Calculated properties

Task: estimate the HISS result for an oxygen vacancy near the a-Al2O3/β-Ga2O3(-201) interface (at a depth of 2.6 Å in amorphous Al2O3 from interface 2, 3-fold coordinated by Al) (remark: one site in one model; includes a wider rearrangement of the stack; not converged with the cell's size; a lower structure may be missing; the same calculation in HSE06 missed its lab check).
Answer: transition level above valence band of β-Ga2O3 (+2/0) 4.72 eV